| Crystal | Case | Method | Remark | Spin-only total magnetic moment of the supercell, charge state +4 [μB] |
|---|---|---|---|---|
| W on Ga's site with added H near the interface of amorphous Al2O3 on β-Ga2O3(-201) | 0.3 Å into the β-Ga2O3 from interface 1 | HSE06 | one site in one model; the passivant doesn't stay bonded at the defect | 0.00 |